According to r2SCAN+SOC, tetragonal Cu7GaSi2 in I4/mmm, #139 has a density of states within about 0.2 eV of the Fermi level of 0.276 states/eV per atom. At the DFT-PBEsol level, orthorhombic Al6Fe5(001) surface in Immm, #71 (17.7 Å film) shows a density of states within about 0.2 eV of the Fermi level of 0.760 states/eV per atom, a spin polarisation near the Fermi level of -39.01 % and a largest spin moment on one atom of 1.981 μB. At the hybrid DFT (HSE06) level, the (100) surface of AgAl in P4/nmm (7.1 Å film) (remark: doubtful) shows a density of states within about 0.2 eV of the Fermi level of 0.303 states/eV per atom. According to hybrid DFT (HSE06), orthorhombic GaPd2Sc2 in Immm, #71 has a density of states within about 0.2 eV of the Fermi level of 0.456 states/eV per atom. At the DFT (r2SCAN) level, tetragonal As2PdZr(100) surface in P4/nmm, #129 (5.8 Å film) (remark: doubtful) shows a density of states within about 0.2 eV of the Fermi level of 0.588 states/eV per atom. According to r2SCAN+SOC, rhombohedral AgAuBaMg(11-20) surface in R3m, #160 (4.7 Å film) has a density of states within about 0.2 eV of the Fermi level of 0.360 states/eV per atom. According to DFT (LDA), a (110)-oriented slab of Ta2W (about 9 Å thick ({611} on the underlying cubic axes)) has a density of states within about 0.2 eV of the Fermi level of 0.976 states/eV per atom. According to SOGGA, an atomically thin sheet of monoclinic FeNb2S6 in C2/m, #12 (1 layer) has a density of states within about 0.2 eV of the Fermi level of 0.366 states/eV per atom, a spin polarisation near the Fermi level of -54.85 % and a largest spin moment on one atom of 2.223 μB. According to DFT (LDA), rhombohedral Ca4In3(11-20) surface in R-3, #148 (14.5 Å film) has a density of states within about 0.2 eV of the Fermi level of 0.805 states/eV per atom. At the DFT-PBEsol level, orthorhombic EuIrSn2(010) surface in Cmcm, #63 (11.0 Å film) (remark: doubtful) shows a density of states within about 0.2 eV of the Fermi level of 1.344 states/eV per atom. According to DFT (r2SCAN), monoclinic GaGeMg2(010) surface in P2_1/m, #11 (7.9 Å film) has a density of states within about 0.2 eV of the Fermi level of 0.395 states/eV per atom. At the hybrid DFT (HSE06) level, rhombohedral PdSe2Sn in R-3m, #166 shows a density of states within about 0.2 eV of the Fermi level of 0.510 states/eV per atom and a mean Fermi velocity of 7.734 10⁵ m/s. At the DFT (r2SCAN) level, a (001)-oriented slab of Pd2Te (about 12 Å thick, with Ag for the outermost Pd) shows a density of states within about 0.2 eV of the Fermi level of 0.510 states/eV per atom. According to TASK, tetragonal AgGaZn(110) surface in I4mm, #107 (12.2 Å film) has a density of states within about 0.2 eV of the Fermi level of 0.259 states/eV per atom. According to DFT-PBEsol, hexagonal GaOSc3 in P6_3/mmc, #194 has a density of states within about 0.2 eV of the Fermi level of 1.039 states/eV per atom, a shear modulus (Hill average) of 65.26 GPa, a Young's modulus (Hill average) of 160.1 GPa, an elastic constant C11 of 196.7 GPa, an elastic constant C12 of 50.27 GPa and an elastic constant C13 of 45.53 GPa. According to AM05, a (10-10) film of Y3PtZn3Si2 (about 12 Å thick (on the ordered crystal's own axes)) has a density of states within about 0.2 eV of the Fermi level of 0.495 states/eV per atom. According to DFT-PBEsol, tetragonal CaCoGe2Ni(100) surface in I-4m2, #119 (5.9 Å film) has a density of states within about 0.2 eV of the Fermi level of 0.700 states/eV per atom, a spin polarisation near the Fermi level of -1.29 % and a largest spin moment on one atom of 0.062 μB. At the rMS-RPBEl level, orthorhombic Br3Pu in Cmcm, #63 (remark: doubtful) shows a density of states within about 0.2 eV of the Fermi level of 2.128 states/eV per atom and a spin polarisation near the Fermi level of 100 %. At the hybrid DFT (HSE06) level, the (101) surface of Ti4IrRh in P4/mmm (8.7 Å film) shows a density of states within about 0.2 eV of the Fermi level of 0.607 states/eV per atom. According to DFT-PBEsol, the (001) surface of Sr3Au2Ge2 in C2/m (7.2 Å film) has a density of states within about 0.2 eV of the Fermi level of 0.841 states/eV per atom. At the HLE17 level, the (0001) surface of La2Pd6Al in R-3m (5.8 Å film) shows a density of states within about 0.2 eV of the Fermi level of 1.690 states/eV per atom. At the DFT (r2SCAN) level, tetragonal InLa3Mg2(101) surface in P4/mmm, #123 (14.8 Å film) shows a density of states within about 0.2 eV of the Fermi level of 1.020 states/eV per atom. According to SCAN+rVV10, SrMg2PtSi in I4mm has a density of states within about 0.2 eV of the Fermi level of 0.381 states/eV per atom. At the optB88-vdW level, the (11-20) surface of La2RuSi in R3m (10.4 Å film) shows a density of states within about 0.2 eV of the Fermi level of 0.997 states/eV per atom. At the DFT (r2SCAN) level, rhombohedral BiSSc2 in R-3m, #166 shows a density of states within about 0.2 eV of the Fermi level of 0.500 states/eV per atom and a mean Fermi velocity of 4.475 10⁵ m/s. According to DFT (r2SCAN), monoclinic Au2CuSn4(110) surface in C2/m, #12 (7.7 Å film) (remark: doubtful) has a density of states within about 0.2 eV of the Fermi level of 0.407 states/eV per atom. According to MS1, tetragonal IrMg2Si2(100) surface in P4/mbm, #127 (6.2 Å film) has a density of states within about 0.2 eV of the Fermi level of 0.433 states/eV per atom. According to DFT (r2SCAN), tetragonal Ag3AlAu4(110) surface in P4/mmm, #123 (10.5 Å film) (remark: doubtful) has a density of states within about 0.2 eV of the Fermi level of 0.299 states/eV per atom. At the DFT (LDA) level, a (11-20) film of Mn2FeCo (about 7 Å thick) (remark: doubtful) shows a density of states within about 0.2 eV of the Fermi level of 1.443 states/eV per atom, a spin polarisation near the Fermi level of -1.94 % and a largest spin moment on one atom of 3.386 μB. At the hybrid DFT (HSE06) level, a (100)-oriented slab of CGe2Mo2Y2 (about 9 Å thick (on the ordered crystal's own axes), with Nb for the outermost Mo) shows a density of states within about 0.2 eV of the Fermi level of 0.360 states/eV per atom. According to DFT (r2SCAN), rhombohedral Mg3Rh4V(10-10) surface in R-3m, #166 (3.7 Å film) has a density of states within about 0.2 eV of the Fermi level of 0.611 states/eV per atom. According to DFT (r2SCAN), orthorhombic Al2Ti(010) surface in Pmmn, #59 (3.7 Å film) has a density of states within about 0.2 eV of the Fermi level of 1.238 states/eV per atom.